DFT results

crystal, system, theory, remark, increase in s-electron count within the atomic sphere relative to the same atom without the defect
low-density a-InGaZnO4 (ρ = 4.75 g/cm³), "In atom (with a share of the trapped electrons; neighbours O at 2.11, 2.12 and 2.21 Å; nearest metal Zn at 2.64 Å; 1.87 Å from the defect) at an O vacancy (charge 0; the missing O was bonded to 2 In and 1 Zn; nearest metals Zn at 1.6 Å, In at 1.9 Å, In at 2.5 Å, Ga at 3.0 Å and Ga at 3.5 Å)", r2SCAN, a learned potential made the glass, 0.12